With HSE, we obtain for BeHg3Zn2Te6 [Cm] a computed largest energy gap near the Fermi level of 1.026 eV and a computed occupied-unoccupied gap of 1.026 eV.
With SCAN+rVV10, we obtain for neutral interstitial Fr (Fr(i)) in Fr2ScInCl6 [Fm-3m] (30-atom supercell) (remark: doubtful: the moment doesn't fit the electron count, so bands are partly filled on this k-mesh) a computed largest energy gap near the Fermi level of 2.318 eV and a computed occupied-unoccupied gap of 0.000 eV.
Calculations on Sr3Mg2As4 [C2/m] with GGA-PBEsol yield a V/N of 25.9 Å³ per atom.
With optPBE-vdW, we obtain for a (10-10)-oriented Sc2Zn2O5 surface [P-3m1] (d_slab = 8.3 Å) an ionisation energy of 6.07 eV.
Calculations on Pt16ZrSn15 [P-6m2] with r²SCAN yield an a-axis lattice constant of 8.287 Å and a unit-cell edge length c of 10.94 Å.
Calculations on an Al-on-Zn substitution (AlZn) (site 1 of 3) in MgLa2Pt3Zn4 [C222] (on 1 of 12 sublattice sites) with PET-MAD-S 1.6 (machine-learned potential) yield a substitution energy E_sub of -0.61 eV.
With GGA-PBEsol, we obtain for the (010) surface of Rb5H3Cl2 [C2/m] (4.3 Å film) (remark: doubtful: the cells may differ in a second way, such as a distortion that only some of them made, so their differences needn't come from the stated change) a surface energy σ of 0.16 J m-2.
Calculations on MgCd2ZnS3Te [Pm] with GGA-PBEsol yield a transverse sound velocity vt of the polycrystalline aggregate of 2.014 km s⁻¹, a Debye temperature from elastic wave velocities of 231.2 K and a directional harmonic mean hole mass ⟨1/mh*⟩⁻¹ of 0.313 m0.
Calculations on Co4PdPt3 [Cm] with PET-OMat-S (machine-learned potential) yield a bulk modulus K of 189 GPa.
With r²SCAN, we obtain for IrNi2Ge2Si [P4mm] a C33 of 270.9 GPa, a C44 of 58.12 GPa, a Poisson's ratio (Voigt–Reuss–Hill average) of 0.358, a longitudinal sound speed in the polycrystalline material of 4.974 km s⁻¹, a transverse sound velocity vt of the polycrystalline aggregate of 2.340 km s⁻¹ and a Debye temperature from elastic wave velocities of 327.9 K.
With DFT-LDA, we obtain for a (110)-oriented ScNbRuRh surface [F-43m] (d_slab = 13.4 Å) an electron work function of 4.04 eV.
With GGA-PBEsol, we obtain for a (110)-oriented Pt5Cu surface [P4/mmm] (d_slab = 3.9 Å) a computed Eg of 0.00 eV.
With r2SCAN+D3(BJ)+SOC, we obtain for FrScSe2 [P63/mmc] a computed smallest direct gap of 2.071 eV.
With GGA-PBEsol, we obtain for a (010)-oriented Ti2VSi3 surface [Amm2] (d_slab = 9.3 Å) an electron work function of 4.50 eV.
With r²SCAN, we obtain for a (101)-oriented Fe2Co4CGe2 surface [I4/mmm] (d_slab = 4.1 Å) (remark: doubtful) an electron work function of 4.68 eV.
With r²SCAN, we obtain for Ta substituting for Ga in chalcopyrite AgGaS2 [I-42d] (1 in 10) an a-axis lattice constant of 5.740 Å, a unit-cell edge length c of 10.56 Å, an average bond length at the dopant site (4 nearest neighbors) of 2.332 Å and an atomic volume change ΔΩ/Ω0 of 1.091 %.